Calculated properties

Q: What does r2SCAN+rVV10 with HSE06 band edges give for a fluorine-for-sulfur substitution in AgInSeS (Cc, monoclinic) (Δμ at the growth limit of lowest defect ΔH_f) (remark: further charges may be stable)?
A: The formation energy with Fermi level in mid gap is 1.05 eV.

Task: estimate the DFT-r2SCAN result for a random substitutional alloy of Mg0.5Zn0.5WO4 (P2/c, monoclinic).
Answer: mean nearest neighbour distances (Mg–O) 2.09 Å and mean nearest neighbour distances (Zn–O) 2.11 Å

Q: What does DFT-r2SCAN give for a (0001) slab of palladium zirconium fluoride (PdZrF6) (R-3, rhombohedral) (terminated by a half-occupied layer of Pd, with 3 F beneath)?
A: The moment within spheres of topmost atoms (Pd) is 0.00 μB.

Q: What does DFT-r2SCAN give for a (100) slab of magnesium tin oxide (Mg6SnO8) (Fm-3m, cubic) (O-terminated, with Mg4O2 beneath, from the bulk band edges)?
A: The electron affinity is 1.20 eV.

Q: What does r2SCAN+U give for Sr3InCrO6 (R-3c)?
A: The net magnetic moment is 0.00 μB per atom.

Task: estimate the DFT-r2SCAN result for Cl migration by the interstitial mechanism in AlAs (zinc-blende, charge +1) (remark: not checked against measurements).
Answer: migration barrier (in all three dimensions) 1.29 eV

Task: estimate the r2SCAN with HSE06 band edges result for a strontium-on-calcium antisite in strontium calcium hafnium oxide (Sr3CaHf4O12) (Pm, monoclinic) (Δμ at the growth limit of lowest defect ΔH_f) (remark: further charges may be stable; Its formation energy is below zero at every Fermi level, so either the crystal takes up this defect in bulk, or a competing phase that would limit it isn't listed).
Answer: formation energy with Fermi level at valence band top (charge 0) -0.14 eV

Q: What does DFT-r2SCAN give for Sc8C2N3 (C2/m, monoclinic)?
A: The nearest neighbours (Sc–C) is 2.20 Å and the nearest neighbours (Sc–N) is 2.22 Å.

Q: What does r2SCAN+U give for the (010) surface of BaMnP2O7 (P21/c) (ending in P over O)?
A: The filled surface states above valence top is 0.96 eV and the tensile surface stress averaged over directions is -0.5 N/m.

Task: estimate the DFT-r2SCAN result for the (10-2) surface of alpha-CaAlF5 (C2/c) (ending in F over CaAlF3).
Answer: filled surface states above valence top 0.13 eV, empty surface states below conduction bottom 0.47 eV and tensile surface stress averaged over directions 0.8 N/m

Task: estimate the r2SCAN+rVV10 with HSE06 band edges result for a nitrogen-for-selenium substitution in TlLaGeSe4 (Pbca, orthorhombic) (8c (0.09, 0.66, 0.7)).
Answer: unpaired electrons (charge +1) 0.00, unpaired electrons (charge 0) 1 and unpaired electrons (charge -1) 0.00

Q: What does r2SCAN+U give for a (110) slab of zinc iron fluoride (ZnFeF4) (Cmmm, orthorhombic) (F-terminated, with Fe beneath, from the bulk band edges)?
A: The ionization potential is 6.01 eV.